DFT results

Q: What does GGA-PBE give for SrPbTi2O6 (Imm2) (+3% uniaxial strain along [001], other dimensions held)?
A: The highest zone-centre vibration of the computed cell is 782.5 cm⁻¹, the energy relative to the unstrained cell is 4.260 meV/atom and the uniaxial stress, positive in tension is 3.440 GPa.

Task: estimate the MACE-MPA-0 (machine-learned potential) result for YNbO4 (Pnna) (on the lattice of BiNbO4).
Answer: highest zone-centre vibration of the computed cell 793.8 cm⁻¹

Q: What does SevenNet-l3i5 (machine-learned potential) give for cubic perovskite KNiF3 (Pm-3m) (+3% biaxial strain in the (001) plane, other dimensions held)?
A: The highest zone-centre vibration of the computed cell is 459.4 cm⁻¹, the energy relative to the unstrained cell is 13.07 meV/atom and the mean in-plane stress, positive in tension is 4.808 GPa.

Task: estimate the rVV10 result for GeO (P4/nmm).
Answer: highest zone-centre vibration of the computed cell 446.5 cm⁻¹

Task: estimate the PET-OMAD-S+D3(BJ) (machine-learned potential) result for ordered Na0.5Li0.5Se (P3m1).
Answer: highest zone-centre vibration of the computed cell 275.4 cm⁻¹ and energy relative to the P63/mmc order 1.755 meV/atom

Q: What does GGA-PBE give for rocksalt CdO?
A: The highest zone-centre vibration of the computed cell is 421.0 cm⁻¹.

Task: estimate the MACE-MPA-0 (machine-learned potential) result for MgTiO3 (I4/mcm).
Answer: highest zone-centre vibration of the computed cell 882.9 cm⁻¹

Q: What does PET-MAD-S 1.6 (machine-learned potential) give for CsKAgInCl6 (P4/nmm)?
A: The highest zone-centre vibration of the computed cell is 297.2 cm⁻¹ and the energy relative to the F-43m order is -2.561 meV/atom.

Q: What does MACE-MPA-0 (machine-learned potential) give for hexagonal Gd2O3 (P-3m1)?
A: The highest zone-centre vibration of the computed cell is 555.0 cm⁻¹.

Q: What does GGA-PBE give for Ge2N2O (Cmc21)?
A: The highest zone-centre vibration of the computed cell is 856.2 cm⁻¹.

Q: What does PET-OMat-S (machine-learned potential) give for MnPt (P4/mmm) (+3% biaxial strain in the (001) plane) (remark: doubtful: it relaxed to a cell whose proportions differ from the given one's by over 8%)?
A: The highest zone-centre vibration of the computed cell is 217.9 cm⁻¹, the energy relative to the unstrained cell is 8.372 meV/atom and the mean in-plane stress, positive in tension is 2.326 GPa.

Q: What does SevenNet-0 (machine-learned potential) give for TiSiO4 (P4122)?
A: The highest zone-centre vibration of the computed cell is 1138 cm⁻¹ and the energy relative to the F-43m order is 23.43 meV/atom.

Task: estimate the PET-OMat-S (machine-learned potential) result for Pb3S2Te (Cmmm).
Answer: highest zone-centre vibration of the computed cell 190.2 cm⁻¹ and energy relative to the I4/mmm order 7.993 meV/atom

Task: estimate the PET-OMat-S (machine-learned potential) result for rock-salt ZnO (Fm-3m).
Answer: highest zone-centre vibration of the computed cell 482.3 cm⁻¹

Task: estimate the GGA-PBE result for InAlO3 (R3).
Answer: highest zone-centre vibration of the computed cell 671.6 cm⁻¹ and energy relative to the R32 order with 75% unlike pairs 2.334 meV/atom

Q: What does SevenNet-0 (machine-learned potential) give for NaNbO2 (P-3m1)?
A: The highest zone-centre vibration of the computed cell is 624.5 cm⁻¹ and the energy relative to the P63/mmc order is 532.1 meV/atom.